According to r2SCAN, a neutral missing nitrogen atom in Mn$_{4}$TiN$_{5}$ in I4/mmm (μ_N at the N-rich limit) has a formation energy of 0.63 eV.
At the r2SCAN level, a neutral missing yttrium atom in YRh$_{2}$Si$_{2}$ in I4/mmm (μ_Y at the Y-rich limit) shows a formation energy of 4.34 eV.
At the r2SCAN+rVV10 level, a neutral missing tellurium atom in SrPbTe$_{2}$ in P$\bar{3}$m1 (μ_Te at the Te-rich limit) shows a formation energy of 2.67 eV.
At the r2SCAN level, a neutral Li vacancy in LiFeIr3Al in P3m1 (Li-rich) shows a formation energy of 2.12 eV.
According to r2SCAN, a neutral missing oxygen atom in Na$_{9}$Ag$_{3}$BiNb$_{3}$O$_{16}$ in R3m (μ_O at the O-rich limit) has a formation energy of 2.14 eV.
At the r2SCAN level, a neutral missing aluminum atom in Ti$_{2}$AlC MAX phase in P6$_{3}$/mmc (μ_Al at the Al-rich limit) shows a formation energy of 3.04 eV.
At the r2SCAN+rVV10 level, a neutral missing bismuth atom in BiIn$_{2}$S$_{4}$ in Imma (μ_Bi at the Bi-rich limit) shows a formation energy of -1.36 eV.
According to r2SCAN, a neutral missing iridium atom in CoIr$_{14}$Ga$_{16}$ in Fm$\bar{3}$m (μ_Ir at the Ir-rich limit) has a formation energy of 0.15 eV.
According to r2SCAN, a neutral missing nitrogen atom in Al$_{8}$C$_{3}$N$_{4}$ in R3m (μ_N at the N-rich limit) has a formation energy of 4.77 eV.
According to r2SCAN, a neutral missing nitrogen atom in CuNi$_{14}$CoTh$_{16}$N$_{32}$ in I4 (μ_N at the N-rich limit) has a formation energy of 0.45 eV.
According to r2SCAN+U, a neutral missing oxygen atom in Hg$_{2}$Ti$_{3}$Ta$_{2}$O$_{13}$ in C2/c (μ_O at the O-rich limit) has a formation energy of 0.80 eV.
According to r2SCAN, a neutral missing platinum atom in Co$_{7}$Pt$_{3}$ in C2/m (μ_Pt at the Pt-rich limit) has a formation energy of 1.94 eV.